At the a collision-limit estimate on r2SCAN-D4//PBE0-D3(BJ) level, the gas-phase reaction MoI4 → MoI3 + I (remark: not checked against measurements) shows an upper-bound log10 k(p→∞) at 200 °C, with k in s⁻¹ of -8.9, an upper-bound log10 k(p→∞) at 300 °C, with k in s⁻¹ of -4.3 and an upper-bound log10 k(p→∞) at 400 °C, with k in s⁻¹ of -1.0. According to r2SCAN+rVV10, an O atom (in Cl2MoO; bonded to Mo, and to W of the surface) of the adsorbed product of the step MoO2Cl2 → MoOCl2* + O* on bare (110)-oriented tungsten surface (adsorption density 0.88 nm⁻²) (remark: the product may have lower forms) has a length of the O–Mo bond of 1.92 Å, an O(adsorbate)-W(surface) bond distance of 1.92 Å and a height relative to the topmost heavy atom of the surface before adsorption of 2.1 Å. At the r2SCAN+rVV10 level, wurtzite AlN alloyed with Zn and Ti at 4.17% and 4.17% of the cation sites, respectively (fully relaxed, single Al44Zn2Ti2N48 SQS) (remark: not checked against measurements) shows an a-axis length of 3.119 Å and a unit-cell parameter c of 4.985 Å. At the ωB97X-D3(BJ) level, the ligand-exchange channel of the gas-phase NbI5 + SiH3N(CH3)2 reaction leading to Nb(N(CH3)2)I4 + SiH3I shows a S(products) − S(reactants) at 298 K and 1 bar of 0.7 J/(mol K) and a ZPE contribution to the enthalpy of reaction of -1.0 kJ mol⁻¹. According to DD-RSH-CAM, a substitutional Mn impurity at the Ti site (Mn_Ti) in rutile titanium dioxide (P42/mnm) (remark: less sure for a partly filled d or f shell; a lower state may be missing; this method missed its lab check) has a (2+/3+) charge transition level above the VBM of 0.67 eV and a (2+/3+) charge transition level below the CBM of 3.42 eV. According to DFT-PBEsol, polar o-Hf0.5Zr0.5O2 with 6.25% of the cations replaced by Ce ((001) thin film, in-plane biaxial strain -2%, one Hf15Zr15Ce2O64 quasirandom supercell, homogeneous ferroelectric switching along the Pbcm path in which O²⁻ penetrates the cation planes) (remark: the same calculation in r2SCAN+rVV10 missed its lab check; real films switch at far lower fields) has an intrinsic coercive field from the maximum slope of the switching path, forward of 18.4 MV/cm and an Ec (intrinsic, max. path slope, backward) of 18.3 MV/cm. According to DFT-r2SCAN, C on O's site next to C on O's site in α-Al2O3 (R-3c) (charge -1, C1 symmetry, atom: one of the defect's two C, with 1 C and 3 Al as neighbours) has a maximum eigenvalue of the atom's 3×3 on-site Hessian block (all other atoms frozen) of 30.0 eV/Å², a middle eigenvalue of the on-site force-constant matrix with all other atoms held fixed of 21.2 eV/Å² and a smallest eigenvalue of the on-site force-constant matrix with all other atoms held fixed of 13.4 eV/Å². According to HSE06 + Boltzmann transport with a constant relaxation time, B20 PtAl (P213) (r²SCAN geometry) (remark: the same calculation in r2SCAN missed its lab check on Hall coefficients for a constant mean free path) has a low-field ordinary Hall constant at 295 K (positive if hole-like) of 3.96 ×10⁻¹⁰ m³/C. At the B2GP-PLYP-D3(BJ)//ωB97X-D3(BJ) level, the gas-phase electron-impact dissociative ionization SiHClBr + e⁻ → Br⁺ + SiHCl + 2e⁻ (remark: not checked against measurements) shows a 0 K thermochemical threshold energy of 14.36 eV. According to RPBE//rev-vdW-DF2, the (0 1 2) surface of Ni2Si (dinickel silicide) (Pnma) (outer planes as cut: Ni/Ni/Ni/Ni at depths of 0.0/0.1/0.5/0.6 Å, axes: 5.0 × 3.7 × 7.0 Å) (remark: not checked against measurements) has a workfunction of 4.53 eV. When Ni2Si (Pnma) is measured, the work function is 4.94 eV. According to rev-vdW-DF2, SiH3(ads) → SiH2(ads) + H(ads) on Si-terminated RhSi(011) (MnP type, axes b < a < c) has a Si-H bond length in the transition state (breaking bond) of 1.99 Å, a rigid-slab imaginary frequency at the first-order saddle point, given as a positive number of 214 1/cm, a q_Bader(ads) at the TS of -0.10 e and a ΔZPE‡ (forward) of -0.04 eV. According to r2SCAN+rVV10//rev-vdW-DF2, the Langmuir–Hinshelwood step NH3* + O* → NH2* + OH* on the (0001) surface of Ru precovered with 11.8 O per nm² (periodic surface cell of 1.02 square nanometres) (remark: the same calculation in rev-vdW-DF2 missed its lab check on clean surfaces' barriers) has a barrier height from the separately adsorbed reactants of 1.85 eV, a reverse activation energy relative to the separately adsorbed products of 0.92 eV and a transition-state destabilization relative to the clean surface, both energies referenced to the gas (positive = less stable) of 1.33 eV. At the ωB97M-V//ωB97X-D3(BJ) level, the gas-phase ion-pair formation e⁻ + IrCp(CO)(py) → Ir(CO)(py)⁺ + Cp⁻ + e⁻ (py: pyridine) (remark: not checked against measurements) shows a 0 K thermochemical threshold energy of 8.22 eV. According to rev-vdW-DF2, gaseous Ti(C6H6NO)2(NMe2)2 (C6H6NO has SMILES Cc1cccc([O-])n1) (from the crystal with space group P-1, 2 formula units per primitive cell) has a permanent electric dipole moment (μ) of 2.47 D, a mean bond length ⟨d(Ti–O)⟩ of 2.023 Å and a mean bond length ⟨d(Ti–N)⟩ of 2.089 Å. According to HSE06 (partly with r2SCAN force constants) + T-matrix and Boltzmann transport, the Ta interstitial (Ta_i) in w-aluminum nitride (charge state +5, free-carrier scattering neglected, defect concentration 1 × 10²⁰ cm⁻³, T = 300 K, RTA) (remark: the same calculation in r2SCAN missed its lab check on dopants that give free carriers; the defect's scattering is probably a little low) has a ν at 50% cumulative κL of 4.1 THz and a mean free path below which phonons carry 50% of the heat of 93 nm. At the DFT-r2SCAN level, Ti at the Σ3 (111)[1-10] symmetric tilt grain boundary (coherent twin) in fcc Cu (1.51 solute atoms per nm²) (remark: this method missed its lab check; the solute's site lies off the boundary plane) shows a lowest segregation energy E_seg,min with respect to the most stable solute site in bulk Cu (negative if bound) of 0.01 eV. At the HSE06 at r2SCAN's lattice level, the complex formed by a substitutional C impurity at the Si site and a substitutional C impurity at the N site (C_Si–C_N) in β-silicon nitride (charge -1, Cs symmetry, local vibrational mode: the only one found about its light atoms, shared by the defect's C and C) (remark: further local modes may be missing) shows a harmonic frequency of 1512 1/cm. At the r2SCAN+rVV10 level, the reaction MoO2Cl2 → MoO2Cl* + Cl* at a full inhibitor layer of aniline (bound by aniline → C6H6N* + ½ H2; 2.6 per nm²), less one molecule per cell, on Mo (110), bare (1.54 nm² periodic slab model) shows a Bader charge of the reacting Cl atom at the transition state of -0.67 e. At the r2SCAN+rVV10 level, P42/nmc tetragonal ZrO2 containing 3.12% magnesium and 3.12% molybdenum on the metal sites (fully relaxed, single Zr30MgMoO64 SQS) (remark: this method missed its lab check) shows a mean static k value at fixed strain of 44.1, a smallest principal value of εr^S (static) of 19.6, an intermediate principal static κ at fixed strain of 55.1 and a largest principal static εr at constant strain of 57.6. At the DFT-PBEsol level, ScPt2Si (Cmcm) (r2SCAN structure, axes a < c < b) shows a ballistic conductance per unit area across the (001) plane of 0.267 ×10¹⁵ S/m², a ballistic conductance per unit area across the (100) plane of 0.468 ×10¹⁵ S/m², a ballistic conductance per unit area across the (010) plane of 0.238 ×10¹⁵ S/m², a ballistic conductance per unit area across the (110) plane of 0.457 ×10¹⁵ S/m², a ballistic conductance per unit area across the (101) plane of 0.422 ×10¹⁵ S/m² and a ballistic conductance per unit area across the (011) plane of 0.271 ×10¹⁵ S/m². At the r2SCAN (VASP) level, substitutional In on the Ga sublattice at an anti-phase boundary on (110) in GaP (gallium phosphide) (F-43m) (after in-plane rigid-body translation from the ideal structure, charge state 0, relative to the same site in the bulk) (remark: not checked against measurements; the reference site may not be converged) shows a site energy ΔE with a coordination shell of 3 P and 1 Ga, 0.9 Å from the central plane of the planar defect of 0.031 eV, a relative energy of the site adjacent to 4 phosphorus atoms at a distance of 2.9 Å from the middle of the fault of -0.085 eV, a relative energy of the site adjacent to 4 phosphorus atoms at a distance of 4.9 Å from the middle of the fault of 0.021 eV and a relative energy of the site adjacent to 4 phosphorus atoms at a distance of 6.8 Å from the middle of the fault of -0.055 eV. According to DFT-HSE06, the F interstitial (F_i) in t-zirconia (chemical potentials referenced to the elemental phases) (remark: a lower state may be missing; not checked against measurements) has a defect formation enthalpy with the Fermi energy at midgap of -1.22 eV, a defect charge state q (EF at midgap) of -1 e, a formation energy E_f of the defect with charge +3 for a Fermi level at the top of the valence band of -5.89 eV, a formation energy E_f of the defect with charge +1 for a Fermi level at the top of the valence band of -2.63 eV and a formation energy E_f of the defect with charge -1 for a Fermi level at the top of the valence band of 1.65 eV. According to r2SCAN on HSE06 geometries, the complex formed by an In substitutional and a Ga substitutional (In_Si–Ga_Si) in diamond cubic silicon (Fd-3m) (charge -1, spin 1/2, about C3v symmetry, nucleus: Si with 4 Si at 2.34 to 2.36 Å, 6.19 Å from the atom with the most spin, mean of 3 alike) has a Voronoi spin population of the atom of 0.025 electrons. At the rev-vdW-DF2 level, CH3C(CH3)O adsorbed on Si/Ti-terminated Ti5Si3(0001) (remark: the program warned about an electronic state) shows a d_min(C–Ti), adsorbate C to surface Ti of 2.18 Å, a d_min(O–Ti), adsorbate O to surface Ti of 2.05 Å, a C–C bond distance in the adsorbate of 1.52 Å and a d_C–O of the adsorbed species of 1.47 Å. At the r2SCAN-D4/SMD//B3LYP-D4 with 12 explicit outer waters level, the aqueous equilibrium [Ni(C6H4O2)(H2O)4] + C6H4O2²⁻ ⇌ [Ni(C6H4O2)2(H2O)2]²⁻ + 2 H2O (ligand, in any protonation state: catecholate) (remark: the same calculation in ωB97M-V/SMD missed its lab check; the method's mean absolute error on like measurements is 1.9 log units) shows a decadic logarithm of the complexation constant at 25 °C of 7.4. At the r2SCAN+rVV10 level, adsorbed SiH2Cl2 on clean TiN(100) (molecular adsorption, coverage 0.86 nm⁻²) (remark: at best metastable, as a reacted form is lower in r2SCAN+rVV10) shows a deformation energy of the surface of 0.47 eV, a ΔE_def of the adsorbate of 2.79 eV, an interaction energy of adsorbate and substrate frozen in their adsorbed geometries of -5.06 eV, a non-local van der Waals contribution to the adsorption energy of -0.45 eV, a ΔZPVE upon adsorption of 0.03 eV and a highest harmonic ν̃ of the adsorbate of 1880 1/cm. According to DFT-r2SCAN, a Ga atom (with a share of the trapped electrons; neighbours O at 1.90, 1.92 and 1.94 Å; nearest metal Ga at 2.42 Å; 1.83 Å from the defect) at an O vacancy (charge 0; the missing O was bonded to 4 Ga; nearest metals Ga at 1.8 Å, Ga at 2.1 Å, Ga at 2.3 Å, Ga at 2.3 Å and Ga at 3.2 Å) in amorphous oxide of In and Ga in the atomic ratio 1:2 (remark: a learned potential made the glass) has a change in s-orbital occupation in the atomic sphere relative to the same atom in the defect-free structure of 0.17. According to ωB97M-V/SMD//B3LYP-D4, the third transition state in the aqueous cleavage of the Ge-Si bond of Ge(SiH3)(OH)2-SiH3 (a cluster model of SiGe) by HF with H3O⁺ (3 further explicit waters, etchant at 1 mol/L, its parts already together, associative path; at this point: 2 H transfers) has an IAO charge on the central Ge atom of 1.36 e and a q_IAO(leaving Si) of -0.10 e. At the ωB97M-V//r2SCAN+rVV10 level, adsorbed HF on clean GaN(10-10) (coverage 1.01 per nm², reacted: split into F (on Ga) and H (on N), 1 F-H bond opened) (remark: not checked against measurements) shows an energy change on reactive adsorption of the gas-phase molecule (negative if exothermic) of -2.80 eV. According to rev-vdW-DF2, the dissociation of adsorbed SiCl3N(CH3)2 into adsorbed N(CH3)2 and SiCl3 on Si-terminated C49 TiSi2(021) (lattice parameters a < c < b) (remark: this method missed its lab check; only an estimate, as no saddle converged) has a forward barrier Ea,fwd, referenced to the adsorbed reactant of 1.66 eV and a transition-state energy relative to the gas-phase reactant of 0.97 eV. According to RPBE//rev-vdW-DF2, the reaction cyclo[CH(SiI)CHCHCHCH]* → cyclo[CH(Si)CHCHCHCH]* + I* on Si-terminated NbSi2(10-12) has a forward barrier Ea,fwd, referenced to the adsorbed reactant of 0.19 eV. According to LAK on r2SCAN geometries, a Zn atom (bonded to 4 O; to 5 O without the defect; 2.35 Å from the defect) at an O vacancy holding one H (charge +1; as H on metal; the missing O was bonded to 3 Ga and 1 Zn; nearest metals Ga at 1.8 Å, Ga at 2.2 Å, Ga at 2.3 Å, Zn at 2.3 Å and Ga at 2.9 Å) in amorphous mixed oxide of indium, gallium and zinc in the atomic proportions 1:3:2 (remark: such values missed their lab check; a learned potential made the glass) has a ⁶⁷Zn quadrupole coupling constant (C_Q) of 20.7 MHz.